DFT results

bixbyite In₂O₃ in #206, F atom occupying an O lattice site adjacent to a N atom occupying an O lattice site, charge +1, spin 1/2, about C1 symmetry, nucleus: In with 1 N at 2.11 Å, 4 O at 2.16 to 2.19 Å and 1 F at 2.28 Å, 2.11 Å from the atom with the most spin | PBEsol on HSE06 geometries (remark: the isotropic part lacks core polarization) | ¹¹⁵In isotropic hyperfine constant -228 MHz | axial component of the ¹¹⁵In hyperfine tensor, (A∥ − a_iso)/2 -2.48 MHz